compound; space group; theory; remark; alloy formation enthalpy from the Cc parent compounds GaAlSSe₂ and GaAlSTe₂ [meV atom⁻¹]
Ga2Al2S2Te3Se; P1; DFT-HSE06; doubtful: it includes the strain energy of another functional's geometry; 9.876